We ran LDA on GeVCSn (R3m) (at 8 GPa) and found that its DOS within ~0.2 eV of EF is 0.545 states/eV per atom and its Fermi velocity averaged over the Fermi surface is 5.429 10⁵ m/s. We ran r²SCAN+SOC on ordered Ge1.5Si0.5C (P3m1) (at 3 GPa) and found that its DOS within ~0.2 eV of EF is 0.279 states/eV per atom. When TaNbCN (P3m1) is calculated with PW91, the DOS within ~0.2 eV of EF is 0.412 states/eV per atom and the Fermi velocity averaged over the Fermi surface is 4.430 10⁵ m/s. We ran AM05 on silver indium telluride (R3m) (-2.4% biaxial strain in the (11-20) plane, other dimensions held) and found that its DOS within ~0.2 eV of EF is 0.434 states/eV per atom, its Fermi velocity averaged over the Fermi surface is 6.461 10⁵ m/s, its strain energy is 10.61 meV per atom and its half-trace of the in-plane stress tensor (compression negative) is -2.821 GPa. We ran PW91 on Co3NiCu3Zn (P-6m2) (at 2 GPa) and found that its DOS within ~0.2 eV of EF is 0.811 states/eV per atom, its spin polarization around the Fermi energy is -53.09 % and its maximum atom-resolved spin moment is 1.514 Bohr magnetons. We ran PBEsol on ordered Ca0.75Sr0.25 (P63/mmc) (remark: doubtful) and found that its DOS within ~0.2 eV of EF is 1.174 states/eV per atom. Experiment gives V2O3 (R-3c) an ordered moment of 1.2 μB (for V). When corundum-type vanadium(III) oxide (R-3c) is calculated with PBE, the DOS within ~0.2 eV of EF is 0.948 states/eV per atom and the maximum atom-resolved spin moment is 1.342 Bohr magnetons. When Ba2TiVS6 (P-3m1) (+2% biaxial strain in the (0001) plane) is calculated with PBE (remark: doubtful), the DOS within ~0.2 eV of EF is 0.344 states/eV per atom and the spin polarization around the Fermi energy is 21.09 %. We ran revPBE on Co3Fe (Pm-3m) and found that its DOS within ~0.2 eV of EF is 1.010 states/eV per atom, its Fermi velocity averaged over the Fermi surface is 3.206 10⁵ m/s, its spin polarization around the Fermi energy is -70.45 % and its maximum atom-resolved spin moment is 2.630 Bohr magnetons. We ran PBEsol+D3(BJ) on In2CuSn (C2/m) (at 2 GPa) and found that its DOS within ~0.2 eV of EF is 0.373 states/eV per atom and its Fermi velocity averaged over the Fermi surface is 11.49 10⁵ m/s. When SrPd2Ge2 (I4/mmm) is calculated with LDA, the DOS within ~0.2 eV of EF is 0.555 states/eV per atom. We ran LDA on SbMoN (P4/nmm) and found that its DOS within ~0.2 eV of EF is 0.284 states/eV per atom. We ran r2SCAN on B2NAs (C2/m) (-1% biaxial strain in the (001) plane) and found that its DOS within ~0.2 eV of EF is 0.122 states/eV per atom. When KMoSO (R3m) is calculated with revPBE, the DOS within ~0.2 eV of EF is 0.444 states/eV per atom and the Fermi velocity averaged over the Fermi surface is 4.388 10⁵ m/s. We ran r²SCAN+rVV10 on HfTiGe2 (Cmmm) (+3% uniaxial strain along [010]) and found that its DOS within ~0.2 eV of EF is 0.407 states/eV per atom. We ran TPSS on Pt2Sb (P4/nmm) and found that its DOS within ~0.2 eV of EF is 0.468 states/eV per atom. We ran PBE on NbNi3 (Pmmn) (-2% biaxial strain in the (001) plane) and found that its DOS within ~0.2 eV of EF is 0.638 states/eV per atom, its strain energy is 11.71 meV per atom and its half-trace of the in-plane stress tensor (compression negative) is -7.411 GPa. When eta2-AlCu (C2/m) is calculated with LDA, the DOS within ~0.2 eV of EF is 0.209 states/eV per atom. We ran r2SCAN on cuprous selenide (F-43m) (remark: doubtful) and found that its DOS within ~0.2 eV of EF is 0.057 states/eV per atom. When B2 HfCo is calculated with PBEsol (remark: not the ground state; doubtful), the DOS within ~0.2 eV of EF is 0.963 states/eV per atom, the spin polarization around the Fermi energy is -8.01 %, the maximum atom-resolved spin moment is 0.777 Bohr magnetons, the free-carrier plasma energy averaged over all directions is 5.526 eV and the mean ρ0 × λ over crystal directions is 7.171 10⁻¹⁶ Ω m². We ran LDA on YAg3B (Pm-3m) and found that its DOS within ~0.2 eV of EF is 0.390 states/eV per atom. When VSn2S6 (P-3m1) (+2% biaxial strain in the (0001) plane) is calculated with PBE, the DOS within ~0.2 eV of EF is 0.382 states/eV per atom, the spin polarization around the Fermi energy is 83.53 % and the maximum atom-resolved spin moment is 1.287 Bohr magnetons. We ran RPBE+SOC on In2Bi (P6/mmm) (remark: doubtful) and found that its DOS within ~0.2 eV of EF is 0.454 states/eV per atom. We ran PBE on PbZn4Se5 (I4/mmm) and found that its DOS within ~0.2 eV of EF is 0.189 states/eV per atom.